Compound & Space group & Case & Method & Result \\
\hline
NiCu$_{4}$Al$_{2}$ & R3m, no. 160 & - & HSE & density of states within about 0.4 eV of the Fermi level 0.269 states/eV per atom \\
CsCuAs & C2/m & (010) surface, 6.2 Å film & SevenNet-0 (machine-learned potential) & surface energy 0.34 J/m2 \\
La$_{2}$PtCu$_{3}$Al$_{4}$ & C222, no. 21 & substitutional lead on the aluminum site (Pb$_{\mathrm{Al}}$) (site 2 of 3), 1 of 12 replaced & r2SCAN+rVV10 & substitution energy 0.38 eV \\
ordered Cu$_{2}$ZnSi$_{0.5}$Ge$_{0.5}$S$_{4}$ & Amm2, no. 38 & - & HSE & computed band gap 2.02 eV \\
Ca2Mn2O2SSe & P1 & - & r2SCAN+rVV10 & largest spin moment on one atom 3.994 μB \\
SrMgZnGa$_{2}$ & I$\bar{4}$m2, no. 119 & (100) face, 4.4 Å slab & MACE-MPA-0 (machine-learned potential) & surface energy 0.71 J/m2 \\
MgCd2HgTe4 & P3m1 & - & r²SCAN & formation energy -0.59 eV/atom \\
HfGeTe & P4/nmm, no. 129 & (100) face, 7.7 Å slab & GGA-PBEsol & density of states within about 0.2 eV of the Fermi level 0.295 states/eV per atom \\
ordered In$_{0.5}$Ga$_{0.5}$P$_{0.75}$As$_{0.25}$ & P3m1, no. 156 & neutral antisite arsenic on the phosphorus sublattice (As$_{\mathrm{P}}$) (site 4 of 6), 48-atom supercell & DD-RSH-CAM & computed widest gap near the Fermi level 0.976 eV; computed gap between filled and empty levels 0.976 eV \\
CaPbTe2 & P4/mmm & - & r²SCAN & elastic constant C44 15.40 GPa; Poisson's ratio (Hill average) 0.250; longitudinal speed of sound in a polycrystal 3.461 km/s; transverse speed of sound in a polycrystal 1.998 km/s; elastic Debye temperature 204.0 K \\
RhCuSe$_{4}$ & P2/m, no. 10 & - & GGA-PBEsol & elastic Debye temperature 264.4 K \\
HfAuAg & P4/nmm, no. 129 & - & MN12-L & density of states within about 0.4 eV of the Fermi level 0.381 states/eV per atom \\
ordered Cd$_{0.5}$Hg$_{0.5}$S$_{0.25}$Se$_{0.75}$ & P3m1, no. 156 & neutral vacancy on the selenium sublattice (V$_{\mathrm{Se}}$) (site 2 of 3), 32-atom supercell & HSE & computed widest gap near the Fermi level 1.393 eV; computed gap between filled and empty levels 1.393 eV \\
Ti$_{5}$TaAl$_{6}$ & Cmmm, no. 65 & - & HSE & density of states within about 0.4 eV of the Fermi level 0.512 states/eV per atom \\
ordered Zn$_{0.5}$Hg$_{1.5}$V$_{2}$O$_{7}$ & C2, no. 5 & - & r²SCAN & mean electron effective mass 1.92 m_e \\
Li$_{2}$PdSb & F$\bar{4}$3m, no. 216 & neutral vacancy on the palladium sublattice (V$_{\mathrm{Pd}}$), 32-atom supercell & HSE & density of states within about 0.4 eV of the Fermi level 0.281 states/eV per atom \\